Calculated properties

[rev-vdW-DF2] adsorbate-free MgO(100), ordered monolayer of the thiol C18H38S (R-SH → RS* + H*, R = octadecyl, H* on a surface anion), surface density 3.25 molecules per nm², 2 in each cell (remark: this kind of calculation missed its lab check; such tilts were far too large; protons moved, so the layer isn't quite the equation's product): mean θ_tilt (tail axis to surface normal) = 56.5 °
[rev-vdW-DF2] SiH4(ads) on C54-TiSi2(111) (Si-term., 5.9 I/nm² preadsorbed), lateral cell area: 1.36 nm² (remark: this method missed its lab check on clean surfaces; the layer has a lower arrangement that the search missed): E_ads (negative if bound) = -0.26 eV